Computed values

Sr2Ge3O8 [C2/m] by r²SCANh => calculated smallest direct band-gap energy Eg,dir 4.84 eV, calculated band-gap energy (incl. SOC) 4.49 eV, density 5.32 g/cm^3, energy relative to competing phases 54 meV atom⁻¹
Mg3ZnSe4 [P-43m] by DD-r²SCANH with spin-orbit coupling => excess of the smallest direct bandgap over the fundamental bandgap at the DD-r2SCANH level 0.00 eV